Computed values

compound  system  theory  remark  result
amorphous SiO2 with 4.1 Si-CH3 per nm²  F atom (in a molecule with no bond to the surface; bonded to C; one of 6 alike) of intact adsorbed hexafluoroacetylacetone (enol), coverage 0.69 per nm²  PBEsol ΔSCF on r2SCAN+rVV10 geometries  not checked against measurements; one small patch, and a learned potential made the glass; at best metastable, as a reacted form is lower  F 1s chemical shift relative to F bonded to C in gas-phase Hhfac, mean over 6 alike atoms -1.18 eV
clean (1̄11)-oriented monoclinic HfO₂ surface  F atom (bonded to Hf of the surface) of reacted CF2 (split into CF (on Hf and O) and F (on Hf)), θ = 0.76 nm⁻²  r2SCAN ΔSCF on r2SCAN+rVV10 geometries  not checked against measurements; other products may be lower  F 1s binding energy shift relative to F bonded to C in gas-phase CF₂ -6.55 eV; initial-state component of the F 1s binding energy shift with respect to F bound to C in gaseous CF₂ -4.07 eV; final-state component ΔE_final of the F 1s shift from F bonded to C in CF₂ gas -2.48 eV
TiN(111) with a full NH adlayer extending the nitrogen sublattice  F atom (bonded to Ti of the surface; one of 2 alike) of reacted XeF2 (split into Xe (with no bond to the surface) and 2 × F (on Ti)), θ = 1.08 nm⁻²  r2SCAN ΔSCF on r2SCAN+rVV10 geometries  not checked against measurements; an idealized termination; other products may be lower  ΔBE(F 1s) vs. F bonded to Xe in XeF₂(g) (adsorbate-free surface work function Φ added) -4.98 eV; F 1s BE shift, initial-state part (adsorbate-free surface WF added, reference: F bonded to Xe in gas-phase XeF₂) -3.08 eV; F 1s BE shift due to final-state effects, referenced to F bound to Xe in XeF₂ vapor (WF of the adsorbate-free surface added to the BE) -1.90 eV
α-CaF₂  pair made of lanthanum at the calcium position and a missing calcium atom, charge -1, atom: F with 1 La at 2.30 Å and 2 Ca at 2.30 Å, 2.3 Å from the defect  PBEsol ΔSCF on r2SCAN geometries  such values missed their lab check, which had only other elements  ΔBE(F 1s) vs. defect-free bulk -0.44 eV
pristine AlN (101̄0) facet  F atom (in BF2; bonded to B, and to Al of the surface) of reacted BF3 (split into BF2 (on Al and N) and F (on Al)), θ = 1.08 nm⁻²  PBEsol ΔSCF on r2SCAN+rVV10 geometries  not checked against measurements; other products may be lower  F 1s binding energy shift relative to F bonded to B in gas-phase BF₃ -1.58 eV
4H-SiC  pair made of a silicon antisite on the carbon site and the fluorine interstitial, 4H polytype, charge +3, on the C site with 4 Si at 1.89 Å, atom: F with 2 Si at 1.72 to 1.74 Å, part of the defect  PBEsol ΔSCF on r2SCAN geometries  such values missed their lab check, which had only other elements  F 1s core-level binding energy shift relative to substitutional F on the C site in charge state +1 1.11 eV
fluorinated (111) surface of cubic bixbyite In₂O₃ with 3.4 bridging F atoms per nm²  F atom (bonded to 3 In of the surface) of reacted MoF6 (split into F5MoO (with O from the slab, on In) and F (on In)), θ = 0.56 nm⁻²  HSE06 ΔSCF on r2SCAN+rVV10 geometries  not checked against measurements; other products may be lower  F 1s binding energy shift relative to F bonded to Mo in gas-phase MoF₆ -3.07 eV
O-precovered Ru(0001) (0.25 ML, hcp sites, 2×2)  F atom (bonded to C) of intact adsorbed CH2F2, θ = 0.99 nm⁻²  PBEsol ΔSCF on r2SCAN+rVV10 geometries  not checked against measurements  ΔBE(F 1s) vs. F bonded to C in CH₂F₂(g) (adsorbate-free surface work function Φ added) -1.00 eV
hydrogen-passivated Si(100)-2×1 surface with a single H on every dimer atom  F atom (in C5HCuF6O2; bonded to C; one of 6 alike) of the adsorbed product of the step Si-H* + Cu(hfac)2 → Si-Cu(hfac)* + Hhfac, θ = 0.85 nm⁻²  PBEsol ΔSCF on r2SCAN+rVV10 geometries  not checked against measurements; the product may have lower forms  F 1s binding energy shift relative to F bonded to H in gas-phase HF -1.65 eV
adsorbate-free Ge(100) with buckled Ge-Ge dimers in a p(2×2) arrangement  F atom (bonded to W, and to Ge of the surface) of intact adsorbed WF6, θ = 0.78 nm⁻²  HSE06 ΔSCF on r2SCAN+rVV10 geometries  not checked against measurements; partly dissociated, with a bond stretched by over 18%  F 1s binding energy shift relative to F bonded to W in gas-phase WF₆ -4.13 eV
(2×2) phase of fcc-site O on Ir(111) at 1/4 ML coverage  F atom (bonded to C, and to Ir of the surface) of intact adsorbed CF3, θ = 0.98 nm⁻²  PBEsol ΔSCF on r2SCAN+rVV10 geometries  not checked against measurements; a bond of the surface opens  ΔBE(F 1s) vs. F bonded to H in HF(g) (adsorbate-free surface work function Φ added) -3.23 eV
bare (111)-oriented aluminum surface  F atom (bonded to W; F-W 1.87 Å) of intact adsorbed WF6, θ = 0.91 nm⁻²  r2SCAN ΔSCF on r2SCAN+rVV10 geometries  not checked against measurements; partly dissociated, with a bond stretched by over 18%; at best metastable, as a reacted form is lower  ΔBE(F 1s) vs. F bonded to W in WF₆(g) (adsorbate-free surface work function Φ added) -5.38 eV; F 1s BE shift, initial-state part (adsorbate-free surface WF added, reference: F bonded to W in gas-phase WF₆) -2.74 eV; F 1s BE shift due to final-state effects, referenced to F bound to W in WF₆ vapor (WF of the adsorbate-free surface added to the BE) -2.64 eV